Calculated properties

Within HSE06, orthorhombic ordered Ta0.25Nb0.75Mo (Pmm2) is found to have a ΔHf of 0.07 eV per atom. Within r²SCAN+rVV10, trigonal TaMn3Ge2C2 (P3m1) is found to have a ΔHf of -0.20 eV per atom. Within HSE06, orthorhombic HfO2 (Pmn21) (remark: doubtful: it includes the strain energy of another functional's geometry) is found to have a ΔHf of -3.59 eV per atom. In experiments on HfO2 (phase not stated), the formation enthalpy is -1094 kJ/mol. SrHfP2O8 (P-3m1) was studied in r²SCAN+D3(BJ), where its ΔHf equals -3.09 eV per atom.